DFT results

When a surface Pt atom (bonded to 9 Pt, and to C of the adsorbate; 0.2 Å above the adsorbate-free surface's top heavy atom; one of 2 alike) beside intact adsorbed aniline on clean (111) surface of platinum (coverage 0.94 × 10¹⁴ cm⁻²) is calculated with r²SCAN+rVV10, the minimum bond distance r<sub>min</sub>(Pt–Pt) is 2.78 Å, the largest bonded Pt–Pt distance is 2.91 Å and the Pt–C(ads) bond length is 2.15 Å.